DFT results

PBEsol run on AuPd in R-3m, rhombohedral, neutral vacancy on the Pd sublattice, under -0.5% of biaxial strain in the (0001) plane ({111} on the underlying cubic axes), 32-atom cell finished: mean outward displacement of first-shell atoms from the defect site = -0.028 Å, greatest distance moved by any host atom = 0.047 Å
PBE run on AsGa4P3 in Amm2, orthorhombic, neutral Ga on the P site (site 1 of 2), 32-atom cell finished: mean outward displacement of first-shell atoms from the defect site = 0.066 Å, greatest distance moved by any host atom = 0.092 Å
PBEsol run on Cr2Tl in I4/mmm, neutral Tl-on-Cr antisite, 27-atom cell finished: mean outward displacement of first-shell atoms from the defect site = 0.227 Å, greatest distance moved by any host atom = 0.244 Å
PBEsol run on loellingite As2Fe, neutral vacancy on the Fe sublattice, 24-atom cell finished: mean outward displacement of first-shell atoms from the defect site = -0.042 Å, greatest distance moved by any host atom = 0.105 Å
r2SCAN run on C3Ta2Zr in Immm, orthorhombic, neutral vacancy on the Zr sublattice, 30-atom cell finished: mean outward displacement of first-shell atoms from the defect site = 0.031 Å, greatest distance moved by any host atom = 0.128 Å
PBE run on Cd4Hg2S5Te in P1, triclinic, neutral vacancy on the Cd sublattice (site 1 of 4), 24-atom cell finished: mean outward displacement of first-shell atoms from the defect site = -0.051 Å, greatest distance moved by any host atom = 0.206 Å
PBEsol run on SnSi2Ge3 in P3m1, neutral Si vacancy (site 2 of 2), 24-atom cell finished: mean outward displacement of first-shell atoms from the defect site = -0.245 Å, greatest distance moved by any host atom = 0.476 Å
PBE run on C2SiTa in P3m1, trigonal, neutral vacancy on the C sublattice (next to 4 Ta), 32-atom cell finished: mean outward displacement of first-shell atoms from the defect site = -0.218 Å, greatest distance moved by any host atom = 0.260 Å